Computed values

Formula	Symmetry	Theory	Remark	Total magnetic moment per atom [μ_B/atom]
rhombohedral U<sub>3</sub>(BO<sub>3</sub>)<sub>2</sub>Cl<sub>12</sub>	R-3	r2SCAN+rVV10	-	0.00
Mo3NiPt2	Pmma	DFT-r2SCAN	the magnetic order is undecided	0.04
trigonal HfTa<sub>3</sub>C<sub>3</sub>Bi<sub>2</sub>	P3m1	r2SCAN+rVV10	-	0.00
hexagonal CsC<sub>8</sub> (cesium graphite)	P6/mmm	r2SCAN+rVV10	-	0.00
cubic Mn<sub>5</sub>As<sub>4</sub>	P-43m	DFT-r2SCAN	-	1.44
Pb2Ac2O7	Imma	r2SCAN+rVV10	-	0.00
tetragonal AgTe	P-42<sub>1</sub>m	r2SCAN+D4	-	0.00
trigonal La<sub>2</sub>CBr<sub>2</sub>	P-3m1	r2SCAN+D4	-	0.00
hexagonal HoAgO<sub>2</sub>	P6<sub>3</sub>/mmc	DFT-r2SCAN	4f moments left out	0.00
rhombohedral ScAl<sub>3</sub>F<sub>12</sub>	R-3c	DFT-r2SCAN	-	0.00
orthorhombic NbVO<sub>2</sub>F<sub>6</sub>	Amm2	r2SCAN+rVV10	-	0.00
rhombohedral Al<sub>3</sub>VO<sub>6</sub>	R3	r2SCAN+U	-	0.00